GGA-PBEsol gives the (001) surface of TiV2Si6 in C222 (19.1 Å film) a calculated VBM–CBM gap of 0.0 eV.
HSE predicts that Ge substituting for Sn in RhSn2 in I4/mcm (1 in 16) (remark: doubtful: it includes the strain energy of another functional's geometry) has a substitutional energy of 0.4 eV.
GGA-PBEsol predicts that ilmenite-type NiTiO3 (11-20) (d_slab = 5.0 Å) (remark: not the ground state) has a magnetic moment of 0.4 μ_B/atom.
r²SCAN predicts that the neutral Ni self-interstitial in Ni2AuInSb in P3m1 (calculated in a cell of 45 atoms) has a density of states within about 0.4 eV of the Fermi energy of 0.429 states/eV per atom.
GGA-PBEsol predicts that neutral Sb on the In site in InAl2As2Sb in I-4m2 (calculated in a cell of 54 atoms) has a calculated highest occupied to lowest unoccupied eigenvalue gap of 0.000 eV.
HSE gives K at a substitutional site in rhombohedral Bi in R-3m (1 out of 32) a density of states within about 0.4 eV of the Fermi energy of 0.261 states/eV per atom.
GGA-PBEsol gives a neutral vacancy on the W sublattice (site 2 of 2) in Ta2W3C5 in P-6m2 (calculated in a cell of 40 atoms) a density of states within about 0.4 eV of the Fermi energy of 0.438 states/eV per atom.
optB88-vdW gives BaAg2 (11-20) in P6/mmm (d_slab = 12.0 Å) a work function φ of 3.2 eV.
AM05 gives Zr2VCo2Cu in C2/m a ΔEf of -0.2 eV per atom.
HSE gives Be2ZnCdSTe3 in C2 a calculated VBM–CBM gap of 2.2 eV.
HSEsol gives CrTiCN (1 1 0) in P4mm (d_slab = 10.4 Å) a magnetic moment of 0.6 μ_B/atom.
GGA-PBEsol predicts that a substitutional Pb impurity at the In site in In2GeSiO7 in Cm (1 out of 6) has a substitutional energy of 2.1 eV.
TM predicts that a neutral vacancy on the O sublattice (site 2 of 3) in K2TaNbO6 in Imm2 (calculated in a cell of 30 atoms) (remark: doubtful: the moment doesn't fit the electron count, so bands are partly filled on this k-mesh) has a total spin magnetic moment of the cell of 0.747 Bohr magnetons and a maximum site-projected spin moment of 0.130 Bohr magnetons.
GGA-PBEsol predicts that a neutral vacancy on the Sc sublattice (11-fold site) in Sc4Ir2Pt in R-3m (relative to the pure elements, supercell of 28 atoms) has a defect formation energy of 3.1 eV.
GGA-PBEsol gives Fe5Co3Pt2 in P4/mmm a lowest optical phonon frequency at Γ (imaginary shown as negative) of 60.68 cm-1.
GGA-PBEsol predicts that a thin (110)-oriented layer of SrLaAgIn (roughly 8 Å in thickness, outermost In sites occupied by Al) has a mean nearest-neighbour distance of 3.197 Å, a geometric thickness (center to center of the outermost atoms) of 5.910 Å and a minimum distance d_min from a substitution site to any atom in the rest of the slab of 3.224 Å.